First-principles data

Compound, System, Functional, Remark, Solution energy (taking up corundum and giving off hexagonal La2O3) [eV per Al], Vacuum-level offset of the doped film minus that of the undoped film (dopant-side face relative to the opposite face) [eV]
a free-standing (0001) film of 6 cation layers cut from hexagonal (P-3m1) La2O3, "indexed on a 3.9 × 3.9 × 6.1 Å cell, 2×2 cell, bare, doped with 1 Al for La per 53 Å² cell, dopants in the outermost cation layer", r2SCAN+rVV10, not checked against measurements; includes a lasting rearrangement of the host, 1.219, -1.37